Crystal & Space group & Case & Theory & Remark & Result \\
\hline
ZnInGaO4 (IGZO) & R3m & lanthanum-on-indium substitution (La_In), ordered model, neutral, 1e20 defects/cm³, averaged over directions & r2SCAN + T-matrix and Boltzmann transport & this method missed its lab check; the real, disordered material conducts heat much less well; probably a little high, from the phonon mesh & reduction of the lattice thermal conductivity at 300 K 11 %; added thermal resistivity at 300 K 5.0 m K/kW \\
the gas-phase dissociation GeH3(SH)⁻ → GeH2(SH)⁻ + H & - & - & ωB97M-V//ωB97X-D3(BJ) & not checked against measurements; the ion is at best metastable & dissociation energy at 0 K 1.20 eV \\
reaction Mo((CH3)3CN)2(N(CH3)2)2* → Mo((CH3)3CN)2(CH3NCH2)(N(CH3)2)* + H* on Si-terminated tetragonal MoSi2(112) & - & - & optB88-vdW//rev-vdW-DF2 & the same calculation in rev-vdW-DF2 missed its lab check; the surface itself rearranges; the barrier may be far too high, as the path may not begin at the reactant's lowest pose & activation barrier from the adsorbed reactant 1.39 eV; energy of the transition state relative to the gas-phase reactant -1.86 eV \\
two-atom system of uncharged Si and K in free space & - & lowest electronic state found, spin-unrestricted & scalar-relativistic r2SCAN & - & net number of unpaired spins (0.15 Å apart) 3; net number of unpaired spins (0.2 Å apart) 1; net number of unpaired spins (0.25 Å apart) 1; net number of unpaired spins (0.3 Å apart) 1; net number of unpaired spins (0.35 Å apart) 1; net number of unpaired spins (0.4 Å apart) 1 \\
corundum (aluminium oxide) & - & defect pair of a magnesium-on-aluminum substitution and an aluminum vacancy (Mg_Al–V_Al), charge -1, spin 1/2, about C1 symmetry, nucleus: Al with 6 O at 1.85 to 1.96 Å, 3.98 Å from the atom with the most spin & HSE06 & the ground state is unsure & quadrupole coupling eQVzz/h of ²⁷Al 2.74 MHz; field-gradient asymmetry η 0.63; net spin on the atom (in its Voronoi cell) 0.006 electrons; net s spin on the atom (in its PAW sphere) 0.001 electrons; net p spin on the atom (in its PAW sphere) 0.003 electrons; net d spin on the atom (in its PAW sphere) 0.002 electrons \\
GaN(10-10), with one F on each top Ga and one H on each top N & - & etch step *GaF + *N + HF(g) + H2O(g) → *GaF-F + *N-H + H2O(g) (HF splitting its H-F bond over GaF and N, with H2O as the proton's relay), 0.99 nm² cell & transition-state theory on rev-vdW-DF2//r2SCAN+rVV10 & not checked against measurements & log10 of the rate constant of crossing the barrier in s⁻¹ (from the adsorbed state, 25 °C) -27.7; log10 of the rate constant of crossing the barrier in s⁻¹ (from the adsorbed state, 250 °C) -11.1; log10 of the rate constant of crossing the barrier in s⁻¹ (from the adsorbed state, 600 °C) -2.3 \\
oxygen at the (001) twist boundary (Σ5) of fcc rhodium & - & substituting for Rh, 1.38 solute atoms per nm² & r²SCAN & the solute changed the boundary's structure & shortest O-Rh distance 1.99 Å; Bader charge of the O solute -0.86 e; expansion normal to the boundary, relative to the clean one -0.03 Å \\
gas-phase reaction Cd(OH)2 → Cd(OH) + OH & - & - & ωB97M(2)//PBE0-D3(BJ) & not checked against measurements & bond dissociation enthalpy at 298 K 344.0 kJ/mol \\
Ta3O8 & Pmma & - & RPBE//rev-vdW-DF2 & open d shells are described poorly without a U; only collinear orders in a small cell were searched & net magnetic moment per formula unit 0.87 μB; largest atomic moment 0.19 μB \\
gas-phase ion-pair formation e⁻ + SiMe2(OSiMe3)2 → CH3Si(O)(CH3)OSi(CH3)3⁻ + SiMe3⁺ + e⁻ & - & parent molecule: octamethyltrisiloxane & ωB97M-V//ωB97X-D3(BJ) & not checked against measurements & thermochemical threshold energy at 0 K 8.76 eV \\
gas-phase ion-pair formation e⁻ + Te(NHMe)2 → Te(NHMe)⁻ + NHMe⁺ (rearranged) + e⁻ & - & - & r2SCAN-D4//ωB97X-D3(BJ) & not checked against measurements & thermochemical threshold energy at 0 K 6.50 eV \\
hydroxylated (0001) surface of wurtzite ZnO with 5.6 bridging OH groups per nm² & - & cell's unreacted O-H bonds (4, held in place) around the step O-H* + SiMe3(NMe2) → O-SiMe3* + HNMe2, 1.1 nm² cell & PBEsol Born charges & not checked against measurements; the slab has an unscreened polarization field; rough, from few k-points & summed infrared intensity of their stretches (before the step, field normal to the surface) 8 km/mol \\